[PBEsol] CoAgAl2 (space group P4/mmm), (001)-plane biaxial strain: -1%: perpendicular strain ε_⊥ along the (001) normal = 1.713 %
[PBEsol] NiCu2Zn (space group P4/mmm), (001)-plane biaxial strain: +2%: perpendicular strain ε_⊥ along the (001) normal = -2.497 %
[PBEsol] ordered AlP0.2As0.8 (space group I-4), (001)-plane biaxial strain: -1.5%: perpendicular strain ε_⊥ along the (001) normal = 1.499 %
[PBEsol] layered perovskite Na2La2Ti3O10, (001)-plane biaxial strain: +1.5%: perpendicular strain ε_⊥ along the (001) normal = -1.383 %